Computed values

formula, space group, system, method, remark, result
tetragonal Zn2TiSi, "P4/mmm, #123", "(001) biaxial strain, ε = +2%", DFT-LDA, -, electronic DOS in a window of about ±0.2 eV centered on the Fermi energy 0.291 states/eV per atom; mean Fermi speed 6.408 10⁵ m/s; strain-induced change in total energy 9.394 meV per atom; average in-plane stress (tensile positive) 5.342 GPa
rhombohedral ZnYPO, "R-3m, #166", applied [1-100]–[11-20] shear of +2.25%, r²SCAN, without LO-TO splitting, highest-frequency Γ mode without LO–TO splitting 468 1/cm
tetragonal HfCdN2, "I-42d, #122", -, DD-RSH-CAM, -, calculated bandgap energy 2.75 eV
La2ZnSi, Amm2, -, HSE, -, calculated bandgap energy 0.00 eV
rhombohedral In2C3N6, "R-3c, #167", -, HSE, -, calculated bandgap energy 3.38 eV
Ge2InSbSe5, R3m, -, DFT-LDA, without LO-TO splitting, highest-frequency Γ mode without LO–TO splitting 223 1/cm
trigonal Nb2TaSiC4, "P3m1, #156", at 4.5 GPa, r²SCAN, -, cell length a 3.287 Å; lattice constant c 11.02 Å; D_calc 7.132 g/cm³; mean nearest-neighbour distance 1.998 Å
rhombohedral GaAl6P3As4, "R3m, #160", -, GGA-PBEsol, -, atomic volume 21.8 Å^3/atom